First-principles data

4H-silicon carbide (P63mc, no. 186), defect pair of a Cl dopant on a C site and a B dopant on a Si site, 4H polytype, charge +1, spin 1/2, on the hexagonal site of C and the quasi-cubic site of Si, about C1 symmetry, nucleus: Cl with 3 Si at 2.20 to 2.48 Å and 1 B at 2.36 Å, part of the defect, 2.48 Å from the atom with the most spin / HSE06 (remark: the isotropic part lacks core polarization; in a test radical the isotropic part was over 25% off the all-electron value) / ³⁵Cl isotropic hyperfine coupling constant 59.4 MHz / b(³⁵Cl) (with A∥ = a + 2b) 1.71 MHz